Computed values

[optB88-vdW//rev-vdW-DF2] NH₂NH on the (110) surface of molybdenum precovered with 2.9 (CH₃)₃CN species per nm², in-plane cell area 1.75 nm² (remark: the same calculation in rev-vdW-DF2 missed its lab check on clean surfaces; the clean surface's cell may differ in width): change in adsorbate binding energy from the clean surface (positive = weakened, negative = strengthened) = 0.36 eV
[rev-vdW-DF2] CH₃ on Ru(0001) in the presence of preadsorbed EtCp (1.3 ligands/nm²), in-plane cell area 1.59 nm² (remark: this method missed its lab check on clean surfaces; the clean surface's cell may differ in width): change in adsorbate binding energy from the clean surface (positive = weakened, negative = strengthened) = 0.16 eV